Simulation summary

r2SCAN+D3(BJ) run on monoclinic lead(IV) chloride (No. 15) finished: shortest Cl–neighbor distance in the first coordination shell = 2.399 Å, maximum distance from Cl to its first-shell neighbors = 2.400 Å
PBEsol run on rhombohedral Al₂RuGa₃ (No. 166), in the unit cell of Mg₂RuGa₃ finished: ρ0 × λ (∥ c) = 16.35 10⁻¹⁶ Ω m²
PET-OMat-S+D3(BJ) (machine-learned potential) run on rhombohedral SiBiSe₃ (No. 148) (remark: without LO-TO splitting) finished: ω_max(Γ) = 533 cm-1
PBEsol run on cubic HfRuRhIn (No. 216) finished: lowest q = 0 optical phonon frequency ν_opt (minus sign if imaginary) = 154.2 cm-1, electron-phonon interaction constant lambda = 0.044, electronic MFP λe (T = 300 K) = 60.34 nm
GW (G0W0@PBEsol) run on cubic NbV₃Fe₄Sb₄ (No. 215) finished: computed band gap = 0.36 eV
PBEsol run on tetragonal BeCdGe₂P₄ (No. 82), in the unit cell of BeCdSi₂P₄ finished: computed smallest valence-to-conduction band gap at the same k-point = 1.198 eV
r2SCAN+D3(BJ) run on tetragonal BeHgZn₂S₄ (No. 121) (remark: without LO-TO splitting) finished: ω_max(Γ) = 548 cm-1
SCAN run on Cr3Si-type Nb₃Rh finished: N(E) within ~0.4 eV of EF = 0.774 states/eV per atom
HSE06 run on trigonal Ti₃V₃Al₂C₄ (No. 164), in the unit cell of Ti₃Ta₃Al₂C₄ finished: computed band gap = 0.00 eV
vdW-DF3-opt1 run on tetragonal Cr₄In (No. 87) finished: computed band gap = 0.00 eV
PBEsol run on SrAg6F8 (R-3), -1.5% uniaxial strain along [1-100] finished: computed band gap = 0.64 eV
PBEsol run on cubic MgHfCuZn (No. 216) finished: N(E) within ~0.2 eV of EF = 0.399 states/eV per atom, mean Fermi velocity ⟨vF⟩ = 6.274 10⁵ m/s, GH = 54.94 GPa, Hill-averaged Young's modulus = 140.5 GPa, elastic stiffness c11 = 149.4 GPa, elastic stiffness c12 = 83.99 GPa